## bare, unpassivated (110) GaAs, Al atom (bonded to 2 C and Cl, and to As of the surface) of intact adsorbed AlMe2Cl, surface coverage 0.74 nm⁻²
r2SCAN+rVV10 results
shortest bond length Al-C: 1.95 Å
longest bond length Al-C: 1.97 Å
bond length Al-Cl: 2.29 Å
bond length Al-As (to the surface): 2.55 Å
height above the adsorbate-free surface's top heavy atom: 1.8 Å